Within r²SCAN+D4, Hg7Br4 (space group C2/m) is found to have a closest approach in energy of the top valence band to the next lower band around the VBM of 0.78 eV, a hole effective mass in the lightest direction of 0.16 m_e, a mh* along the heaviest direction of 2.18 m_e and an energy separation between the highest and second-highest valence bands at the VBM k-point of 1.25 eV.
sodium chromite (NaCrO2) (space group I4_1/amd) was studied in r²SCAN+U+rVV10, where its closest approach in energy of the top valence band to the next lower band around the VBM equals 0.00 eV, its hole effective mass in the lightest direction equals 2.81 m_e, its mh* along the heaviest direction equals 10.26 m_e and its energy separation between the highest and second-highest valence bands at the VBM k-point equals 0.15 eV.
rhombohedral perovskite lanthanum chromite was studied in r²SCAN+U+rVV10, where its closest approach in energy of the top valence band to the next lower band around the VBM equals 0.04 eV, its hole effective mass in the lightest direction equals 3.68 m_e, its mh* along the heaviest direction equals 4.60 m_e and its energy separation between the highest and second-highest valence bands at the VBM k-point equals 0.12 eV.
Within r²SCAN+D4, AlOI (space group Pmmn) is found to have a closest approach in energy of the top valence band to the next lower band around the VBM of 0.00 eV, a hole effective mass in the lightest direction of 0.24 m_e, a mh* along the heaviest direction of 26.65 m_e, an energy separation between the highest and second-highest valence bands at the VBM k-point of 0.08 eV and a mean in-plane effective mass of holes mh* of 0.41 m_e.
Tl2NiMnO6 (space group R3) was studied in r²SCAN+U, where its closest approach in energy of the top valence band to the next lower band around the VBM equals 0.00 eV, its hole effective mass in the lightest direction equals 1.54 m_e, its mh* along the heaviest direction equals 1.62 m_e and its energy separation between the highest and second-highest valence bands at the VBM k-point equals 0.32 eV.
CdSbS2Br (space group C2/m) was studied in r²SCAN+D4, where its closest approach in energy of the top valence band to the next lower band around the VBM equals 0.16 eV, its hole effective mass in the lightest direction equals 0.78 m_e, its mh* along the heaviest direction equals 6.47 m_e and its energy separation between the highest and second-highest valence bands at the VBM k-point equals 0.46 eV.
WMoSeS3 (space group P3m1) was studied in r²SCAN+D4, where its closest approach in energy of the top valence band to the next lower band around the VBM equals 0.46 eV, its hole effective mass in the lightest direction equals 0.91 m_e, its mh* along the heaviest direction equals 1.20 m_e, its energy separation between the highest and second-highest valence bands at the VBM k-point equals 0.75 eV and its average in-plane electron effective mass equals 0.37 m_e.
Within r²SCAN+U+rVV10, CrOCl (space group Pmmn) is found to have a closest approach in energy of the top valence band to the next lower band around the VBM of 0.45 eV, a hole effective mass in the lightest direction of 0.58 m_e, a mh* along the heaviest direction of 2.67 m_e and an energy separation between the highest and second-highest valence bands at the VBM k-point of 0.68 eV.
BiGeSBr3 (space group P3m1) was studied in r²SCAN+D4, where its closest approach in energy of the top valence band to the next lower band around the VBM equals 0.08 eV, its hole effective mass in the lightest direction equals 2.22 m_e, its mh* along the heaviest direction equals 2.32 m_e, its energy separation between the highest and second-highest valence bands at the VBM k-point equals 0.66 eV and its mean in-plane effective mass of holes mh* equals 2.32 m_e.
CuZnSeBr (space group Pmmn) was studied in r²SCAN+D4, where its closest approach in energy of the top valence band to the next lower band around the VBM equals 0.63 eV, its hole effective mass in the lightest direction equals 0.33 m_e, its energy separation between the highest and second-highest valence bands at the VBM k-point equals 0.73 eV and its average in-plane electron effective mass equals 0.17 m_e.
Within r²SCAN+D4, BiRhS (space group P2_13) is found to have a closest approach in energy of the top valence band to the next lower band around the VBM of 0.28 eV, a hole effective mass in the lightest direction of 0.43 m_e, a mh* along the heaviest direction of 0.43 m_e, an energy separation between the highest and second-highest valence bands at the VBM k-point of 0.62 eV and a largest effective mass of either carrier type along any direction of 0.94 m_e.
NbS2Cl2 (space group C2/m) was studied in r²SCAN+D4, where its closest approach in energy of the top valence band to the next lower band around the VBM equals 0.88 eV, its hole effective mass in the lightest direction equals 1.10 m_e, its mh* along the heaviest direction equals 11.68 m_e, its energy separation between the highest and second-highest valence bands at the VBM k-point equals 1.14 eV, its ratio of maximum to minimum in-plane electron effective mass equals 1.8 and its electron effective mass along the lightest in-plane direction equals 1.32 m_e.